[TM] Ag4GaSnSb2 (Pmm2) (remark: doubtful: the cell isn't fully relaxed): density of states within about 0.4 eV of the Fermi level = 0.323 states/eV per atom
[GGA-PBEsol] Pd4SiP (Fddd): density of states within about 0.4 eV of the Fermi level = 0.554 states/eV per atom
[rVV10] Mg2Rh (P-62m), In substituting for Mg (12-fold site), 1 in 18: density of states within about 0.4 eV of the Fermi level = 0.359 states/eV per atom
[r²SCAN] La2Pd5P2 (P4/mmm), neutral C interstitial, 36-atom cell: density of states within about 0.4 eV of the Fermi level = 0.322 states/eV per atom
[TM] InAuHf (P6̄m2, No. 187), Ge_In defect, 1/12 substitution (remark: doubtful): density of states within about 0.4 eV of the Fermi level = 0.468 states/eV per atom
[r2SCAN+rVV10] Zr₃Co₂Si₄ (C2/m, No. 12), Hf_Zr defect (8-fold site), with 16.7% hafnium: density of states within about 0.4 eV of the Fermi level = 0.558 states/eV per atom
[vdW-DF3-opt2] Al₂PdPt₈ (C2/m, No. 12): density of states within about 0.4 eV of the Fermi level = 0.716 states/eV per atom
[SOGGA] CaAu2Si2 (I4/mmm), neutral Au vacancy, 25-atom cell: density of states within about 0.4 eV of the Fermi level = 0.321 states/eV per atom